Simulation summary

## bare amorphous Al2O3 substrate, surface O atom (bonded to H and 2 Al; donating an H bond to O; 0.2 Å below the adsorbate-free surface's top heavy atom) beside reacted EtOH (split into C2H5O (on Al) and H (on O)), coverage 0.90 × 10¹⁴ cm⁻²
r2SCAN ΔSCF on r2SCAN+rVV10 geometries results
remark: one small patch, and a learned potential made the glass; other products may be lower
O 1s binding energy (referenced to the vacuum level of the adsorbate-free surface, calibrated to one measured line): 537.59 eV
ΔBE(O 1s) vs. the substrate peak: 0.72 eV
O 1s CLS in the initial-state approximation, relative to the substrate peak: 0.20 eV
screening component of the substrate-referenced oxygen 1s binding-energy shift: 0.52 eV

## hydroxylated wurtzite ZnO(0001) (5.6 bridging OH/nm²), surface O atom (bonded to 3 Zn, and to In of the adsorbate; level with the adsorbate-free surface's top heavy atom) beside the adsorbed product of the step O-H* + InMe2(dmp) → O-InMe(dmp)* + CH4 (dmp = 3-dimethylaminopropyl), coverage 0.92 × 10¹⁴ cm⁻²
PBEsol ΔSCF on r2SCAN+rVV10 geometries results
remark: its lab check passed, but had no case like this; the slab has an unscreened polarization field; the slab's own field lowers the top's lines by roughly 0.2 eV against the substrate's; the product may have lower forms
O 1s binding energy (referenced to the vacuum level of the adsorbate-free surface, calibrated to one measured line): 532.65 eV
ΔBE(O 1s) vs. the substrate peak: -0.88 eV

## (010)-oriented β-Ga2O3 with a hydroxylated surface (terminal OH: 5.8 × 10¹⁴ cm⁻², bridging OH: 5.8 × 10¹⁴ cm⁻²), O atom (in C2F3O2; bonded to C, and to Ga of the surface; one of 2 alike) of the adsorbed product of the step OH* + CF3COOH → O2CCF3* + H2O, coverage 0.73 × 10¹⁴ cm⁻²
PBEsol ΔSCF on r2SCAN+rVV10 geometries results
remark: its lab check passed, but had no case like this; the product may have lower forms
O 1s binding energy (referenced to the vacuum level of the adsorbate-free surface, calibrated to one measured line): 537.47 eV
ΔBE(O 1s) vs. the substrate peak: 1.70 eV

## bare m-ZrO2(-111) surface, O atom (in C4H9O; bonded to C, and to Zr of the surface; accepting an H bond from O) of reacted tBuOH (split into C4H9O (on Zr) and H (on O)), coverage 0.75 × 10¹⁴ cm⁻²
PBEsol ΔSCF on r2SCAN+rVV10 geometries results
remark: its lab check passed, but had no case like this; other products may be lower
O 1s binding energy (referenced to the vacuum level of the adsorbate-free surface, calibrated to one measured line): 535.87 eV
ΔBE(O 1s) vs. the substrate peak: 0.53 eV

## HfO2(001) (monoclinic, aminated, 3.8 bridging NH2 + 3.8 bridging OH per nm²), surface O atom (bonded to 2 Hf, and to Hf of the adsorbate; accepting an H bond from O; 0.4 Å below the adsorbate-free surface's top heavy atom) beside intact adsorbed HfCl4, coverage 0.95 × 10¹⁴ cm⁻²
r2SCAN ΔSCF on r2SCAN+rVV10 geometries results
remark: its lab check passed, but had no case like this; the surface is metastable, as it has a lower form
O 1s binding energy (referenced to the vacuum level of the adsorbate-free surface, calibrated to one measured line): 535.04 eV
ΔBE(O 1s) vs. the substrate peak: 0.33 eV
O 1s CLS in the initial-state approximation, relative to the substrate peak: 0.25 eV
screening component of the substrate-referenced oxygen 1s binding-energy shift: 0.08 eV

## α-cristobalite SiO2(101) slab with single (Q3) silanols at a coverage of 4.9 nm⁻², surface O atom (bonded to Si, and to W of the adsorbate; level with the adsorbate-free surface's top heavy atom) beside the adsorbed product of the step O-WF5* + N2H4 → O-WF4(NHNH2)* + HF (earlier: WF6 binds at O-H and loses F as HF), coverage 0.61 × 10¹⁴ cm⁻²
PBEsol ΔSCF on r2SCAN+rVV10 geometries results
remark: its lab check passed, but had no case like this; the product may have lower forms
O 1s binding energy (referenced to the vacuum level of the adsorbate-free surface, calibrated to one measured line): 537.81 eV
ΔBE(O 1s) vs. the substrate peak: -0.13 eV

## hydroxylated (111) surface of bixbyite-type Y2O3 with a bridging OH coverage of 3.1 nm⁻², O atom (in CH3O3S; bonded to S, and to Y of the surface; one of 3 alike) of the adsorbed product of the step OH* + MeSO3H → O3SMe* + H2O, coverage 0.52 × 10¹⁴ cm⁻²
PBEsol ΔSCF on r2SCAN+rVV10 geometries results
remark: its lab check passed, but had no case like this; the product may have lower forms
O 1s binding energy (referenced to the vacuum level of the adsorbate-free surface, calibrated to one measured line): 536.76 eV
ΔBE(O 1s) vs. the substrate peak: 3.61 eV

## Si(100)-(2×1), with one OH and one H on each dimer, and every OH on the same side of the row, O atom (in a molecule with no bond to the surface; bonded to C; accepting an H bond from O) of intact adsorbed CF3COOH, coverage 0.85 per nm²
HSE06 ΔSCF on r2SCAN+rVV10 geometries results
remark: the surface is metastable, as it has a lower form; at best metastable, as a reacted form is lower; less sure, as electrons probably drifted into a level that the hole pulls down
O 1s binding energy (referenced to the vacuum level of the adsorbate-free surface, calibrated to one measured line): 537.42 eV